Simulation summary

At the SevenNet-l3i5 (machine-learned potential) level, cubic strontium titanate (space group Pm-3m) (-3% uniaxial strain along [111]) shows an energy difference ΔE with respect to the unstrained lattice of 8.892 meV/atom and a stress along the uniaxial loading direction (positive for tension) of -7.803 GPa.
At the HSE level, a 2D sheet of Bi2MnSe2Te2 shows a max. atomic spin moment ms of 4.461 μ_B.
According to PET-OMAD-S (machine-learned potential), Al2N4ScY (space group P4/mmm) (remark: without LO-TO splitting) has a highest optical phonon frequency at Γ of 752 cm-1.
According to PET-OMAD-S (machine-learned potential), AlSnZn6 (space group R-3m) has a lowest q = 0 optical phonon frequency ν_opt (minus sign if imaginary) of 35.58 cm-1.